Ni8P2Si (P-3, no. 147); DFT-r2SCAN; bulk elastic modulus: 219 GPa
Sc6Se5Si (C2/m, no. 12); DFT-r2SCAN; bulk elastic modulus: 83 GPa
Mg2ZnAs2 (magnesium zinc arsenide) (P3m1, no. 156); DFT-r2SCAN; bulk elastic modulus: 63 GPa
intermetallic ZrFe6Ga6 (Immm, no. 71); DFT-r2SCAN; bulk elastic modulus: 135 GPa
intermetallic Y2Ga7 (P-3m1, no. 164); DFT-r2SCAN; bulk elastic modulus: 79 GPa
rubidium fluorosulfite (P21/m, no. 11); r2SCAN+rVV10; bulk elastic modulus: 21 GPa
Ba3Sn2S7 (barium tin sulfide) (P21/c, no. 14); r2SCAN+rVV10; bulk elastic modulus: 34 GPa
ilmenite-type CuO3V (R-3, no. 148); DFT-r2SCAN; bulk elastic modulus: 168 GPa